Simulation summary

DD-RSH-CAM gives a substitutional P impurity at the Se site (PSe) in MgZn3Se4 in P-43m (an ordered alloy) a nearest-neighbour distance d_NN of P (neighbour: Zn), charge 0 of 2.37 Å, a displacement of P from the lattice site in charge state 0 of 0.18 Å, a nearest-neighbour distance d_NN of P (neighbour: Zn), charge -1 of 2.31 Å and a displacement of P from the lattice site in charge state -1 of 0.03 Å.